Calculated properties

Within PBEsol ΔSCF on r2SCAN+rVV10 geometries, a surface O atom (bonded to H and Zr, and to C of the adsorbate; 0.4 Å above the adsorbate-free surface's top heavy atom) beside intact adsorbed benzaldehyde on hydroxylated monoclinic ZrO2(-111), with 4.5 bridging OH per nm² (coverage 0.75 per nm²) (remark: its lab check passed, but had no case like this; a bond of the surface opens) is found to have a core-level O 1s binding energy (from the vacuum level of the adsorbate-free surface, calibrated to one measured line) of 537.71 eV and a core-level O 1s binding-energy shift (relative to the substrate's own line) of 2.88 eV. an intermediate of the gas-phase ligand exchange Co(Me-amd)2 + Al(CH3)3 → Co(Me-amd)(CH3) + Al(Me-amd)(CH3)2 (quartet, with both the old and the new bonds; Me-amd: N,N'-dimethylacetamidinate) was studied in r2SCAN-D4//ωB97X-D3(BJ) (remark: not checked against measurements), where its enthalpy at 298 K relative to the separated reactants equals -150.5 kJ/mol. Within LAK on r2SCAN geometries, an O atom (bonded to 2 In, 1 Ga and 1 Zn at 1.88 to 2.62 Å) in amorphous mixed oxide of indium, gallium and zinc in the atomic proportions 3:2:1 (melt-quench model no. 4, without defects) (remark: such values missed their lab check; a learned potential made the glass) is found to have a quadrupole coupling C_Q of ¹⁷O of 2.99 MHz. Within ωB97X-D3(BJ), the saddle point for the gas-phase B(CH3)3 + SiCl(CH3)3 → BCl(CH3)2 + Si(CH3)4 ligand-exchange reaction (on the singlet potential energy surface) is found to have a Si-C distance (forming bond) of 2.27 Å and a Si-C Mayer bond order (forming bond) of 0.38. Interstitial Be diffusion in dinickel silicide (Pnma) (lattice constants ordered as b < a < c) was studied in r2SCAN (remark: not checked against measurements), where its migration barrier (along [010]) equals 0.61 eV, its migration barrier (within the (100) plane) equals 0.94 eV, its migration barrier (in all three dimensions) equals 0.97 eV and its solution energy at the highest saddle (against bulk Be) equals 2.79 eV. Within CCSD(T)//ωB97X-D3(BJ), the protonolysis reaction Ta(OH)3Br2(g) + H2O(g) → Ta(OH)4Br(g) + HBr(g) (remark: the same calculation in ωB97M-V missed its lab check on transition metals' reaction enthalpies) is found to have a reaction enthalpy at 298 K of 7.3 kJ/mol. An In atom (bonded to 6 O; 2.67 Å from the defect) at interstitial H (charge +1; as a hydroxyl; nearest metals In at 2.4 Å, Zn at 2.5 Å, In at 2.6 Å, In at 2.7 Å and In at 3.0 Å) in amorphous mixed oxide of indium, gallium and zinc in the atomic proportions 5:1:6 was studied in r2SCAN (remark: not checked against measurements; a learned potential made the glass; without the cell's charged background, about 0.2 eV higher per unit of positive charge; with the core hole its sign may differ), where its initial-state In 1s binding-energy shift (relative to its element's mean in the defect-free film) equals 0.18 eV and its initial-state In 1s binding-energy shift (relative to the same atom without the defect) equals 0.17 eV. Within HSE06, an O vacancy near the interface of SiO2 on Si(111) (2.2 Å into the amorphous SiO2 from interface 2, at a site bonded to 2 Si) (remark: one site in one model; one charge is only metastable; the carrier is trapped on other atoms nearby; its rebonding leaves an atom further out short of a bond; this method missed its lab check) is found to have a transition level above valence band of Si (+1/0) of -0.85 eV, a transition level below conduction band of Si (+1/0) of 1.97 eV, a transition level above valence band of amorphous SiO2 (+1/0) of 2.77 eV and a transition level below conduction band of amorphous SiO2 (+1/0) of 4.70 eV. A surface Zn atom (bonded to 4 O, and to Ti of the adsorbate; 1.4 Å below the adsorbate-free surface's top heavy atom) beside the adsorbed product of the step Ti(OiPr)4 → Ti(OiPr)3* + OiPr* on bare wurtzite ZnO(10-10) (coverage 0.75 per nm²) was studied in r2SCAN on r2SCAN+rVV10 geometries (remark: the product may have lower forms), where its Bader charge of Zn (ground state) equals 1.22 e and its Bader charge of Zn (with the core hole, counting its charge) equals 1.80 e. Within r2SCAN, the recoil ejection of OH from the surface of α-quartz SiO2(0001), bare surface closed by siloxane (Si–O–Si) bridges, with HCl added at 3.5 per nm² (whole OH group kicked along the outward surface normal, 1 O–Si bond to the surface, group's O atom 0.72 Å below the topmost atom, 1.44 nm² cell, 0 K) (remark: not checked against measurements) is found to have a frozen-atom removal energy (to take neutral OH far away with every atom frozen) of 5.92 eV. Within LAK on r2SCAN geometries, an H atom (neighbours Ga at 1.68 Å (which has 4 O), In at 1.90 Å (5 O); nearest O at 2.30 and 2.40 Å) at interstitial H (charge -1; as H on metal; nearest metals Ga at 1.7 Å, In at 1.9 Å, Ga at 3.0 Å, In at 3.2 Å and In at 3.4 Å) in amorphous In-Ga oxide (In:Ga = 2:1) (remark: such values missed their lab check, which had only other elements; a learned potential made the glass; the structure isn't a minimum in HSE06; usually not the lowest form at this charge) is found to have a quadrupole coupling C_Q of ²H of 0.064 MHz and a field-gradient asymmetry η of 0.40. Within r2SCAN on HSE06 geometries, Hg on the Si site in 4H-silicon carbide (4H polytype, charge 0, spin 1, on the hexagonal site of Si, about Cs symmetry, nucleus: C with 4 Si at 1.88 to 1.89 Å, 2.88 Å from the atom with the most spin, mean of 2 alike) (remark: in a test radical the isotropic part was over 25% off the all-electron value) is found to have an isotropic ¹³C hyperfine coupling a of 8.59 MHz and an axial ¹³C hyperfine coupling b (A∥ = a + 2b) of 2.63 MHz. an O dangling bond (backed by two Hf) with added H near the interface of amorphous HfO2 on monolayer MoS2 (1.4 Å into the amorphous HfO2 from interface 2) was studied in HSE06+D3(BJ) (remark: one site in one model; shallow levels aren't counted; a lower structure may be missing), where its stable charge across the gap of monolayer MoS2 equals 0.00 e. Randomly distributed Si_Al substitutional defects in scandium trialuminide (Pm-3m) (defect-to-lattice-site ratio 5.8:100, corresponding to 8% of the aluminum positions) was studied in PBEsol, where its shortest distance from Si to the nearest Si equals 2.86 Å, its shortest distance from Si to the nearest Sc equals 2.76 Å, its shortest distance from Si to the nearest Al equals 2.79 Å, its shortest distance from Sc to the nearest Sc equals 3.84 Å, its shortest distance from Sc to the nearest Al equals 2.80 Å and its shortest distance from Al to the nearest Al equals 2.82 Å. Within ωB97X-D3(BJ), the ligand exchange Rh(acac)(COD) + BCl3 → Rh(COD)Cl + BCl2OC(CH3)(CHC(CH3)(O)) in the gas phase (acac: acetylacetonate, cod: 1,5-cyclooctadiene) is found to have a transition-state entropy at 298 K and 1 bar (relative to the separated reactants, singlet path, step 1 of 2) of -174.5 J/(mol K) and a zero-point contribution to the transition-state enthalpy (relative to the separated reactants, singlet path, step 1 of 2) of 0.8 kJ/mol. Within HSE06, C on B's site next to C on N's site in BN (F-43m) (charge +1, spin 1/2, about Cs symmetry, nucleus: B with 3 N at 1.55 to 1.59 Å and 1 C at 1.60 Å, 1.6 Å from the atom with the most spin, mean of 2 alike) (remark: in a test radical the isotropic part was over 25% off the all-electron value) is found to have a principal ¹¹B hyperfine value (smallest in size) of -1.81 MHz, a principal ¹¹B hyperfine value (middle in size) of -10.0 MHz, a principal ¹¹B hyperfine value (largest in size) of -11.1 MHz and a core-polarization part of the isotropic ¹¹B hyperfine coupling of -1.07 MHz. Within r2SCAN+rVV10, the band of the O-H stretch of OH bonded to two Al (the higher in wavenumber of 2 such; 3 modes per cell) at the reacting site before the step O-H* + SiPh(OMe)3 → O-SiPh(OMe)2* + MeOH on hydroxylated alpha-Al2O3 (0001) carrying 15.3 × 10¹⁴ bridging OH/cm² (simulation cell of 1.4 nm²) (remark: such values missed their lab check in r2SCAN+rVV10) is found to have a harmonic wavenumber (intensity-weighted mean) of 3865 cm-1, an anharmonic wavenumber (Morse estimate) of 3678 cm-1 and a harmonic wavenumber with D in place of H of 2813 cm-1. Within HSE06, O_i near the a-HfO2/a-In3GaZn2O8 interface (amorphous HfO2 side of interface 2, depth 0.8 Å, bound to 3 Hf and 1 Zn in the 0 charge state, 3 Hf and 1 Zn in the -2 state) (remark: one site in one model; this method missed its lab check) is found to have an effective correlation energy U (charge -1) of -0.66 eV. Within PBEsol on rescaled r2SCAN geometries, a freestanding 0.7-nm-thick (110)-oriented thin film of niobium (Im-3m) (slab of 3 atomic layers, ordered O adlayer (6.4 atoms/nm²) on the top surface, 300 K, transport along [001]) (remark: not checked against measurements) is found to have a ballistic conductance per width of 11.8 G₀/nm, a ballistic conductance per cross-sectional area of 1.31 ×10¹⁵ S/m², a ratio to the bulk's ballistic conductance per area of 0.665, a ratio to the bulk's conductivity (at the same constant relaxation time) of 0.468 and a ratio to the clean film's ballistic conductance (along the same crystal direction) of 0.721. Within RPBE on r2SCAN geometries, amorphous Ni60Nb40 with one Ni atom replaced by Zn (averaged over sites) (remark: not checked against measurements; a learned potential made the glass; only 2 sites gave a value; sites were chosen for an easy hop of the host's atom) is found to have a binding energy to a neighbouring Ni vacancy (positive if they attract) of 0.11 eV and a barrier to hop into a neighbouring Ni vacancy of 0.06 eV. polar orthorhombic Hf0.25Zr0.75O2 (space group 29) with a cation-site Ti fraction of 6.25% (at zero stress, one Zr23Hf7Ti2O64 SQS realization, spatially uniform switching, roles of polar and spacer layers exchanged) was studied in r2SCAN (remark: the same calculation in r2SCAN+rVV10 missed its lab check; another path to the same state is lower; real films switch at far lower fields), where its intrinsic coercive field from the path's steepest slope (forward) equals 9.9 MV/cm and its intrinsic coercive field from the path's steepest slope (backward) equals 10.2 MV/cm. Within HISS, a Ga dangling bond (backed by three As) with Ge in place of the Ga near the interface of Al2O3 on In0.5Ga0.5As(110) (0.8-Å depth in In0.5Ga0.5As relative to interface 2, where the lower (110) face of In0.5Ga0.5As meets Al2O3) (remark: one site in one model; the same calculation in HSE06 missed its lab check) is found to have a transition level above valence band of In0.5Ga0.5As (+2/+1) of 0.10 eV and a transition level above valence band of In0.5Ga0.5As (+1/0) of 0.40 eV. Within r2SCAN+rVV10, a surface Al atom (bonded to 6 Ru and 3 Al, and to Ru of the adsorbate; 0.2 Å below the adsorbate-free surface's top heavy atom; one of 2 alike) beside intact adsorbed (benzene)(1,3-cyclohexadiene)ruthenium on RuAl(110) (clean surface) (at a coverage of 1.00/nm²) (remark: partly dissociated, with a bond stretched by over 18%; at best metastable, as a reacted form is lower) is found to have a shortest bond length Al-Ru of 2.43 Å, a longest bond length Al-Ru of 2.61 Å, a shortest bond length Al-Al of 2.78 Å, a longest bond length Al-Al of 2.95 Å and a bond length Al-Ru (to the adsorbate) of 2.58 Å. Y on C's site in C (Fd-3m) (charge +2, spin 3/2, about C3v symmetry, nucleus: Y with 12 C at 2.00 to 2.61 Å, part of the defect, 2.0 Å from the atom with the most spin) was studied in r2SCAN on HSE06 geometries (remark: hardly checked against measurements for such a metal; the ground state is unsure; the orbital term is left out, and may be large; the isotropic part lacks core polarization), where its isotropic ⁸⁹Y hyperfine coupling a equals -194 MHz and its axial ⁸⁹Y hyperfine coupling b (A∥ = a + 2b) equals 4.06 MHz. An In atom (bonded to 5 O; 3.76 Å from the defect) at interstitial H (charge -1; as a hydroxyl; nearest metals Zn at 2.5 Å, In at 2.6 Å, In at 2.6 Å, In at 2.7 Å and In at 3.1 Å) in a-InZnO (In:Zn = 5:1) was studied in r2SCAN (remark: not checked against measurements; a learned potential made the glass; it may ionize in a larger cell; metals trap two of the electrons, and in HSE06 such forms are almost never as stable as charge +1; includes a lasting rearrangement of the glass; without the cell's charged background, about 0.2 eV higher per unit of positive charge; with the core hole its sign may differ), where its initial-state In 1s binding-energy shift (relative to its element's mean in the defect-free film) equals 0.38 eV and its initial-state In 1s binding-energy shift (relative to the same atom without the defect) equals -0.05 eV. Within harmonic transition-state theory on r2SCAN+rVV10//rev-vdW-DF2, the reaction TiCpCl3* → TiCpCl2* + Cl* on Al-terminated γ-TiAl(110) precovered with 17.5 Al per nm² (A = 1.37 nm²) (remark: the same calculation in rev-vdW-DF2 missed its lab check on clean surfaces' barriers; the energy of spin polarization is rev-vdW-DF2's; the slab's lower magnetic state isn't used; may be too fast, as any rise to the separated fragments isn't counted) is found to have a log10 of the reaction probability per collision from the gas (300 °C) of 0.0. Within r2SCAN+rVV10, a lone Y ad-atom on Ir(111) is found to have a distance to the nearest Ir atom (at the easiest hop's saddle) of 2.59 Å, a height above the clean surface's outermost atom (at the easiest hop's saddle) of 2.18 Å, a Bader charge (at the easiest hop's saddle) of 1.60 e and a magnitude of its Hirshfeld spin moment (at the easiest hop's saddle) of 0.00 μB. a Ge dangling bond back-bonded to three O atoms near the GeO2/Ge(001) interface (3.7 Å into the amorphous GeO2 from interface 2, total charge 0, reaction: Ge-H + HCl → Ge-Cl + H2) was studied in r2SCAN + transition-state theory with a kT/h prefactor (remark: one path at one site in one model; an end point may not be fully relaxed; not checked against measurements), where its log10 of the zero-point-corrected reverse rate per second (at 125 °C) equals -12.1 and its log10 of the zero-point-corrected reverse rate per second (at 400 °C) equals -1.7. Within r2SCAN+rVV10, a surface P atom (bonded to 3 In, and to Si of the adsorbate; 0.4 Å below the adsorbate-free surface's top heavy atom) beside reacted SiH2Cl2 (split into ClH2Si (on P) and Cl (on In)) on InP(110) (clean surface) (at a coverage of 0.68/nm²) (remark: other products may be lower) is found to have a shortest bond length P-In of 2.56 Å, a longest bond length P-In of 2.66 Å and a bond length P-Si (to the adsorbate) of 2.22 Å. the gas-phase abstraction Pt(CH3)3Cp + O → Pt(CH2)(CH3)2Cp + OH was studied in transition-state theory with Eckart tunneling on ωB97M-V//ωB97X-D3(BJ) (remark: not checked against measurements), where its log10 of the reaction probability per collision (100 °C, high-pressure limit) equals -3.3, its log10 of the reaction probability per collision (200 °C, high-pressure limit) equals -3.3, its log10 of the reaction probability per collision (300 °C, high-pressure limit) equals -3.2 and its log10 of the reaction probability per collision (400 °C, high-pressure limit) equals -3.2. The etch reaction MgF2(s) + CH3COOH(g) → MgF(CH3COO)(g) + HF(g) of bulk MgF2 crystal (P42/mnm) was studied in HSE06-D3(BJ)//r2SCAN+rVV10 (remark: only r2SCAN+rVV10 has a lab check's verdict), where its overall reaction energy per atom removed equals 3.74 eV. Within r2SCAN on r2SCAN+rVV10 geometries, an N atom (bonded to N) of intact adsorbed N2 on bare monoclinic HfO2(001) (coverage 0.95 per nm²) (remark: the surface is metastable, as it has a lower form; less sure, as electrons probably drifted into a level that the hole pulls down) is found to have a Bader charge of N (with the core hole, counting its charge) of -0.46 e and an adsorbate's gain of Bader electrons with the core hole (which overstates the charge transfer) of 0.60.